Calculated properties

Q: What does DFT-LDA give for AlB2-type MgB2 (P6/mmm) (+1.5% shear strain between [1-100] and [11-20])?
A: The density of states within about 0.2 eV of the Fermi level is 0.236 states/eV per atom and the mean Fermi velocity is 8.299 10⁵ m/s.

Task: estimate the hybrid DFT (HSE06) result for Fe2CoGe (P4/mmm).
Answer: density of states within about 0.2 eV of the Fermi level 0.268 states/eV per atom, spin polarisation near the Fermi level -13.20 %, shear modulus (Hill average) 71.65 GPa, Young's modulus (Hill average) 181.9 GPa, elastic constant C11 182.7 GPa and elastic constant C12 101.5 GPa

Q: What does hybrid DFT (HSE06) give for Co2Sn3 (P-3m1)?
A: The density of states within about 0.2 eV of the Fermi level is 0.297 states/eV per atom, the shear modulus (Hill average) is 26.42 GPa, the Young's modulus (Hill average) is 74.06 GPa, the elastic constant C11 is 144.7 GPa, the elastic constant C12 is 107.4 GPa and the elastic constant C13 is 106.4 GPa.

Q: What does PBEsol+SOC give for Sc3Au2Zn (P4/mmm)?
A: The density of states within about 0.2 eV of the Fermi level is 0.811 states/eV per atom.

Q: What does r²SCAN-L give for Re3Ga (Fm-3m)?
A: The density of states within about 0.2 eV of the Fermi level is 0.899 states/eV per atom.

Task: estimate the WC result for TiHfC2 (R-3m).
Answer: density of states within about 0.2 eV of the Fermi level 0.152 states/eV per atom and mean Fermi velocity 5.705 10⁵ m/s

Task: estimate the PBEsol+SOC result for CePdSb (P6_3/mmc).
Answer: density of states within about 0.2 eV of the Fermi level 2.971 states/eV per atom, largest spin moment on one atom 0.787 μB and largest orbital moment on one atom, in size 0.659 μB
Experiment gives CePdSb (phase not stated) an ordered moment of 0.9 μB (for Ce, low temperature).

Task: estimate the DFT-LDA result for K2ScRuO6 (Fm-3m).
Answer: density of states within about 0.2 eV of the Fermi level 0.332 states/eV per atom